First-principles data

Formula  Symmetry  Case  Method  Remark  Result
MnZnGe  I4/mmm  -  r2SCAN  -  ρ 7.252 g/cc; nearest-neighbor distance averaged over all atoms 2.529 Å; average distance from Zn to its 9 nearest neighbors 2.668 Å
CsMg2GaSe4  I-42m  -  DD-r2SCANH  -  theoretical band gap 2.9 eV
CaZn2S2Te  P3m1  -  AM05  -  mean atomic volume 26 A^3/atom
Ba$_{2}$V$_{3}$O$_{9}$  P2$_{1}$  uniaxially strained by +2.25% along [001]  HSEsol  -  theoretical band gap 2.6 eV
Na$_{3}$Ba$_{3}$AsSb$_{2}$  P$\bar{6}$2m  -  rVV10  -  C13 18.40 GPa; C33 56.44 GPa; C44 22.69 GPa; Hill-averaged Poisson ratio 0.233; speed of sound (longitudinal, polycrystalline) 3.524 km/s; transverse acoustic velocity v$_{T}$ in polycrystalline form 2.079 km/s
FrAu$_{2}$CuSe$_{2}$  C2/m  keeping the FrAu$_{2}$CuS$_{2}$ lattice  PBEsol  without LO-TO splitting  highest optical phonon frequency at Γ 312 cm-1
YZrIr$_{2}$Al  I$\bar{4}$m2  -  mBEEF  -  mean atomic volume 20 A^3/atom
NbVW  P$\bar{3}$m1  applied [0001]–[1$\bar{1}$00] shear of +5.4%  SevenNet-0 (machine-learned potential)  -  strain energy 6.419 meV per atom; shearing stress (τ) 2.408 GPa
GeTe$_{2}$  P$\bar{3}$m1  -  LDA  -  D(E) averaged from about 0.4 eV below to about 0.4 eV above E$_{F}$ 0.591 states/eV per atom
TiVMoTe$_{6}$  Cm  -  vdW-DF-C09  doubtful: the cell and its end members may not have kept one structure  mixing enthalpy with respect to C2/m V$_{2}$MoTe$_{6}$ and C2/m Ti$_{2}$MoTe$_{6}$ 3.292 meV per atom
LaIrZn  P-6m2  +0.8% uniaxial strain along [1-100]  PBEsol  -  mean atomic volume 21 A^3/atom
NbCo$_{2}$Zn  Fm$\bar{3}$m  (001) in-plane biaxial strain of +1.2%  PBEsol  without LO-TO splitting  highest optical phonon frequency at Γ 234 cm-1